According to r2SCAN+rVV10, bromine at the oxygen position (Br_{O}) (4-fold site) in 6H-Ba4Ta2O9 [P6_3/m] (1 in 18) has a substitution energy of 3.04 eV.
At the r2SCAN+SOC level, a neutral iridium vacancy defect (Vac_{Ir}) (next to 1 Ir, 3 Mg and 8 Zn) in Mg2Ir3Zn6 [C2/m] (33-atom cell) shows a density of states within about 0.4 eV of the Fermi level of 0.362 states/eV per atom.